formula & case & method & remark & mean O-Ti ICOHP (added O bonded to 1 Si and 2 Ti, with at least one of those over 0.6 Å above it) [eV] & mean O-Ti bond order ICOBI (added O bonded to 1 Si and 2 Ti, with at least one of those over 0.6 Å above it) & mean O-Si ICOHP (added O bonded to 1 Si and 2 Ti, with at least one of those over 0.6 Å above it) [eV] & mean O-Si bond order ICOBI (added O bonded to 1 Si and 2 Ti, with at least one of those over 0.6 Å above it) \\
\hline
rearranged bare-surface C54-TiSi2(001) with 11.5 O atoms per nm² adsorbed & lateral cell area of 1.57 nm² & r2SCAN+rVV10 & a rebuilt layer, which a real surface needn't reach; from a provisional projection; r2SCAN+rVV10's magnetism here may be an artefact & -3.18 & 0.44 & -8.66 & 0.74 \\